DFT results

Q: What does DFT-PBEsol give for the (010) surface of Nb2VSe4 (C2/m) (6.9 Å film) (remark: not the ground state)?
A: The computed Eg is 0.00 eV.

Q: What does DFT-PBEsol give for the Ca-Pd-Ag compound Ca3Pd2Ag (P4/mmm)?
A: The atomic volume is 22.0 A^3/atom.

Q: What does v2-sregTM give for the (1 1 0) surface of Ba-Au-Cu compound Ba2AuCu (Fm-3m) (5.5 Å film) (remark: doubtful)?
A: The density of states within about 0.2 eV of the Fermi energy is 0.982 states/eV per atom.

Task: estimate the DFT-r2SCAN result for neutral antisite Ta on the Si sublattice in tantalum cobalt silicide Ta4CoSi (I422) (24-atom cell).
Answer: average outward displacement of the defect's nearest neighbors 0.073 Å and largest host-atom relaxation distance 0.106 Å

Task: estimate the DFT-HSE06 result for a Fe substitutional on Cu in wurtzite-stannite Cu2CdSiS4 (1 in 8) (remark: doubtful).
Answer: computed maximum gap around the Fermi energy 1.295 eV
In experiments on undoped Cu2CdSiS4 (wurtz-stannite, Pmn21), the band gap is 2.45 eV (300 K, indirect).

Task: estimate the DFT-PBEsol result for a neutral Tl monovacancy in lithium thallium iron fluoride LiTl2FeF6 (Fm-3m) (40-atom cell) (remark: doubtful).
Answer: cell spin magnetic moment 19 Bohr magnetons

Q: What does DFT-r2SCAN give for neutral antisite Cu on the Co sublattice in Ag-Cu-Co-Sn compound Ag3CuCo2Sn2 (R-3m) (32-atom cell)?
A: The density of states within about 0.4 eV of the Fermi energy is 0.408 states/eV per atom and the near-EF spin polarization is -35.20 %.

Task: estimate the DFT-r2SCAN result for the (1 1 0) surface of Pt-Pd-Ag compound PtPd5Ag4 (P4/mmm) (5.9 Å film).
Answer: density of states within about 0.2 eV of the Fermi energy 0.854 states/eV per atom

Task: estimate the DFT-PBEsol result for the yttrium scandium nitride YSc5N6 (P2/m).
Answer: atomic volume 11.7 A^3/atom

Task: estimate the PBEsol+SOC result for the (0 1 0) surface of titanium tantalum oxide TiTaO4 (P2/c) (5.6 Å film).
Answer: computed Eg 0.00 eV

Q: What does DFT-r2SCAN give for Au substituting for Ag in Pd2AgCuIn (R3m) (1 in 7)?
A: The lattice parameter along the a axis is 2.932 Å, the c-axis length is 32.55 Å, the mean distance between the dopant and its 12 nearest neighbours is 2.832 Å and the per-atom volume change ΔV/V0 is 0.092 %.

Q: What does PBEsol+D3(BJ) give for the BSi2As(1 1 0) surface (I-42d) (7.2 Å film)?
A: The electron work function is 4.53 eV.